Calculated properties

crystal & symmetry & functional & remark & result \\
\hline
Ho4Rh7Ge6 & Im-3m & r2SCAN meta-GGA & metallic, and in good metals electrons carry most of the heat & electronic thermal conductivity from the Wiedemann–Franz law at 300 K 14 W/m-K; ratio of bulk modulus to shear modulus 1.73; longitudinal wave speed cL 5.03 km/s; vt 2.87 km/s; average acoustic velocity 3.19 km/s; Debye temperature θD 370 K; κL,min 0.91 W/m-K \\
Rh2Sr3O6 & #167 & r2SCAN meta-GGA & - & splitting of the top two valence bands 0.00 eV \\
SnAg2Sb & #12 & r2SCAN meta-GGA & - & colour parameter L* 85; CIELAB a* 1; b* coordinate in CIELAB colour space 2; CIELAB chroma C* 2 \\
Au2La & #141 & r2SCAN meta-GGA & - & bandwidth of hyperbolic dispersion 0.00 eV; average interband contribution to Im(ε) in the 800–2500 nm range 33 \\
HfCrCuS4 & #11 & r2SCAN meta-GGA & - & n(Cu 3d) per atom summed over filled states 9.7; EF-referenced center of mass of the occupied Cu 3d partial DOS -2.23 eV; n(Cr 3d) per atom summed over filled states 4.7; EF-referenced center of mass of the occupied Cr 3d partial DOS -2.34 eV; n(Hf 5d) per atom summed over filled states 2.7; n(S 3p) per atom summed over filled states 4.7 \\
SrGaSi & P63/mmc & r2SCAN meta-GGA & - & real part of the dielectric function at 633 nm 9.5; ε2 at 633 nm 7.7 \\
GaRh4HfMg2 & #123 & r2SCAN meta-GGA & - & mean Mg Bader volume 5.0 Å³; mean Hf Bader volume 12.6 Å³; mean Rh Bader volume 20.9 Å³; mean Ga Bader volume 12.8 Å³ \\
ZrTa2B4 & Immm & r2SCAN meta-GGA & - & formation energy -0.9 eV/atom \\
C16H14O2 & P21212 & r2SCAN+rVV10 & - & mean atoms-in-molecules (AIM) charge on C 0.09 e; mean atoms-in-molecules (AIM) charge on H 0.07 e; mean atoms-in-molecules (AIM) charge on O -1.20 e \\
Cs2NaPrF6 & Fm-3m & r2SCAN meta-GGA & - & conduction-band effective mass 0.47 m₀ \\
ErYO2(CN2) & P3m1 & r2SCAN meta-GGA & - & C–N nearest-neighbor distance 1.23 Å; Er–O nearest-neighbor distance 2.20 Å; Y–O nearest-neighbor distance 2.22 Å \\
Pt2BaP3 & #14 & r2SCAN meta-GGA & - & modulus of rigidity (G) 35.6 GPa; tensile modulus 94.9 GPa; lateral contraction ratio ν 0.33; crystal density 7.58 g/cm3; bulk modulus under hydrostatic loading 89.1 GPa; elastic anisotropy index Aᵁ 6.7 \\